## ordered Hf₀.₅Zr₀.₅O₂ (space group Pc), substitutional aluminum impurity at the hafnium site complexed with a substitutional nitrogen impurity at the oxygen site, polar orthorhombic phase, Hf and Zr in alternate (001) planes, charge -1, spin 1/2, on the O site with 2 Hf and 1 Zr at a mean 2.11 Å, about C1 symmetry, nucleus: O with 2 Zr at 2.04 to 2.14 Å and 1 Hf at 2.13 Å, 2.89 Å from the atom with the most spin
r2SCAN on HSE06 geometries results
remark: this charge is never the stable one; in a test radical the isotropic part was over 25% off the all-electron value
isotropic hyperfine interaction with the oxygen-17 nucleus: -8.66 MHz
electron–nuclear dipolar coupling constant T for ¹⁷O (A∥ = A_iso + 2T): -3.51 MHz

## amorphous 2:1:3 indium-gallium-zinc oxide, In atom (bonded to 5 O; to 6 O without the defect; 2.37 Å from the defect) at an O vacancy holding one H (charge +1; as H on metal; the missing O was bonded to 2 In and 2 Zn; nearest metals Zn at 2.0 Å, In at 2.1 Å, In at 2.4 Å, Zn at 2.5 Å and Zn at 3.5 Å)
DFT (r2SCAN) results
remark: not checked against measurements; a learned potential made the glass; without the cell's charged background, about 0.2 eV higher per unit of positive charge; with the core hole its sign may differ
initial-state In 1s core-level shift (CLS) from the mean In binding energy in the defect-free film: 0.44 eV
defect-induced initial-state shift in the In 1s binding energy of the same atom: 0.47 eV

## gaseous Hf(OMe)4(thf)⁺, doublet, cation of: tetramethoxo(tetrahydrofuran)hafnium
ωB97X-D3(BJ) results
energy of zero-point vibrations: 7.740 eV

## Ag (space group Fm-3m), in shear on (111) along [-1-12], other stresses relaxed
DFT (r2SCAN) results
remark: not checked against measurements; in r2SCAN an instability sets in before the peak
γ_eng at τ_peak: 24.5 %

## zinc-blende SiC (3C, F-43m) with 6.25% V substitution on the Si sublattice (3.0×10²¹ dopants/cm³), periodic array of neutral dopants, at the undoped r2SCAN lattice, site symmetry -42m, no spin-orbit coupling
TASK on r2SCAN geometries results
remark: not checked against measurements; another form is close in energy, and other methods may prefer it; one dopant per cell can't show mixed charge states
number of itinerant carriers in the host bands per dopant: 0.00

## lone S ad-atom directly on InAs(110), with no layer in between
transition-state theory on r2SCAN+rVV10 results
remark: this method missed its lab check on barriers
adatom hop rate per path along the easy diffusion direction at 25 °C: 0.12 s⁻¹
adatom hop rate per path along the easy diffusion direction at 100 °C: 71 s⁻¹
adatom hop rate per path along the easy diffusion direction at 250 °C: 100000 s⁻¹
adatom hop rate per path along the easy diffusion direction at 400 °C: 6e+06 s⁻¹

## bixbyite In2O3 (space group Ia-3), N on O's site next to Ti on In's site, in its lowest form at each charge
DD-r2SCAN results
remark: not checked against measurements
P_min (q = +2, E_F at VBM), lowest principal value of the elastic dipole tensor P_ij (P > 0 for expansion): -6.5 eV
middle of the three eigenvalues of the elastic dipole P, charge state q = +2, Fermi level pinned at the VBM, P > 0 for expansion: -2.6 eV
maximum principal elastic dipole, charge +2, E_F − E_VBM = 0 (positive for expansion): 0.0 eV

## rhodium metal (space group Fm-3m), Mg randomly substituted for Rh, 2.9 per 100 lattice sites, atoms at rest, averaged over directions
r2SCAN + Kubo-Greenwood on PBEsol geometries results
ρ_0: 9.2 micro-ohm cm
ratio of residual resistivity ρ_0 to defect content: 3.2 μΩ cm per % of sites

## amorphous 4:1:1 indium-gallium-zinc oxide, O atom (bonded to 3 In and 1 Ga at 1.88 to 2.32 Å), defect-free, quenched sample 7
DFT (r2SCAN) results
remark: such values missed their lab check; a learned potential made the glass
¹⁷O quadrupolar coupling constant C_Q: -3.22 MHz
quadrupolar asymmetry parameter η_Q: 0.42

## ordered Mg₀.₅Zn₀.₅Se (space group P-4m2), substitutional carbon impurity at the zinc site, an ordered alloy
r2SCAN+rVV10 results
remark: the spin is unsure
unpaired-electron count n_unp at a net charge of +2: 0.0
unpaired-electron count n_unp at a net charge of +1: 1
unpaired-electron count n_unp at a net charge of 0: 0.0
unpaired-electron count n_unp at a net charge of -1: 1
unpaired-electron count n_unp at a net charge of -2: 2
C site-projected magnetic moment inside the PAW augmentation sphere, defect charge +1: 0.36 μB

## Ta_4/β-Si₃N₄(0001) (bare surface), lowest form found, unreacted with the surface
r2SCAN+rVV10 results
remark: this method missed its lab check; an atom lies within the surface; rests on an intact structure that is metastable against reacting with the surface; the surface is metastable, as it has a lower form
ΔE per atom relative to bulk metal: 0.64 eV
per-atom atomization energy of the supported cluster, to free atoms and the bare surface: 7.66 eV
ΔE of fission into supported clusters of size 2 and 2: 0.07 eV

## amorphous GaZnO_x (Ga/Zn = 5/1), Ga atom (bonded to 4 O and 1 H; to 4 O without the defect; 1.76 Å from the defect) at interstitial H (charge -1; as H on metal; nearest metals Zn at 1.6 Å, Ga at 1.8 Å, Ga at 2.7 Å, Ga at 2.8 Å and Ga at 2.8 Å)
DFT (r2SCAN) results
remark: such values missed their lab check; a learned potential made the glass; usually not the lowest form at this charge
⁷¹Ga NMR quadrupolar coupling parameter C_Q: 15.2 MHz
quadrupolar asymmetry parameter η_Q: 0.13

## In adatom on freestanding pristine h-BN monolayer, biaxially stretched by 4%
HSE06+rVV10 on r2SCAN+rVV10 geometries results
remark: the same calculation in r2SCAN+rVV10 missed its lab check
E_bind at the most favourable binding site, free-atom reference, positive when bound: 0.33 eV
E_TS − E_free atom for penetration through the sheet: 7.51 eV

## InGaZnO4 (space group P2/m), Rh on Ga's site, Ga and Zn ordered in rows, charge 0, spin 1, about Cs symmetry, nucleus: Ga with 5 O at 1.87 to 2.19 Å, 3.35 Å from the atom with the most spin, mean of 2 alike
r2SCAN on HSE06 geometries results
remark: the isotropic part lacks core polarization; in a test radical the isotropic part was over 25% off the all-electron value
isotropic hf interaction constant a of ⁶⁹Ga: 25.4 MHz
axial hyperfine coupling constant b of ⁶⁹Ga (with A∥ = a + 2b): 1.78 MHz

## a Ge dangling bond (backed by two Ge and one O) near the interface of GeO2 on Ge(001), 0.9 Å into the Ge from interface 1, total charge 0, reaction: Ge• + NH3 → Ge-NH2 + H
r2SCAN + transition-state theory with a kT/h prefactor results
remark: one path at one site in one model; the bonds that change differ from those named; the released atom ends up bonded, not free; not checked against measurements
base-10 logarithm of the zero-point-corrected forward rate in s⁻¹ at 125 °C: -4.8
base-10 logarithm of the zero-point-corrected forward rate in s⁻¹ at 400 °C: 2.7

## the aqueous reaction NH2OH + GeH(OH)2(GeH3) → GeH(OH)2(ONH2) + GeH4, undissociated molecules at 1 mol/L in pure water, no explicit solvent
PBE0-D3(BJ)/SMD//B3LYP-D4 results
remark: checked against only a few measurements
free energy of reaction ΔG_r (T = 25 °C): 2.5 kJ/mol